Computed values

## CsSrH$_{3}$ [Pm$\bar{3}$m, #221], element: H, temperature: 600, vacancies: 2
PET-MAD corrected by r2SCAN, by classical dynamics results
activation energy of H's diffusion with 2% of its sites empty, in dynamics under a potential corrected by DFT: 0.38 eV

## NaBaH3 [Pnma], element: H, temperature: 600, vacancies: 2
PET-MAD corrected by r2SCAN, by classical dynamics results
remark: the mean slope of a curved Arrhenius plot
activation energy of H's diffusion with 2% of its sites empty, in dynamics under a potential corrected by DFT: 0.19 eV

## rhombohedral CaPtH6 [#166]
PET-MAD corrected by r2SCAN, by classical dynamics results
activation energy of H's diffusion with 2% of its sites empty, in dynamics under a potential corrected by DFT: 0.08 eV